DFT results

amorphous Al2O3 between TiN(001) electrodes with 5.2 more O per nm², added Y atom (bonded to 7 O at 2.20 to 2.71 Å; 3.6 Å into the amorphous Al2O3 from the electrode's outer plane) at Y on Al's site (3.6 Å into the amorphous Al2O3 from the electrode's outer plane) in a stack; PBEsol ΔSCF on r²SCAN geometries (remark: atoms' shifts narrowly missed their lab check; one small model of the interface; the stack has a lower, rebuilt form; includes a wider rearrangement of the stack; atoms move off their sites; the oxide's binding energies are probably too high); EB^F(Y 3d, solid) − EB^V(Y 3d, YF₃ gas) -7.83 eV